formula  space group  method  result
DyCoSi  P4/nmm  PBEsol  ΔHf -0.80 eV/atom
ReMnNb10  I4/mmm  PBEsol  cell volume per atom 16.6 Å^3/atom